Computed values

CaSn2S5 (Pmmn, orthorhombic), V_S^0 (4-fold site), 32-atom simulation cell | r2SCAN+rVV10 | computed widest band gap in the vicinity of the Fermi level: 1.328 eV | computed energy gap between occupied and unoccupied states: 1.328 eV
Sc3ZrN4 (Cmmm, orthorhombic), O_N (next to 4 Sc and 2 Zr), substitution level 1/16 | PBEsol | density of states N(E) averaged over approximately E_F ± 0.4 eV: 0.179 states/eV per atom
Mg3Ni2In2 (R-3m, rhombohedral), V_In^0, 28-atom simulation cell | optPBE-vdW (remark: doubtful: this method may have relaxed the cell to another structure than the given one) | density of states N(E) averaged over approximately E_F ± 0.4 eV: 0.430 states/eV per atom
Nb13W3 (Amm2), neutral Nb vacancy (site 2 of 7), 32-atom cell | r²SCAN | mean outward relaxation of the nearest neighbours around the defect: -0.105 Å | maximum change in position of a host atom: 0.132 Å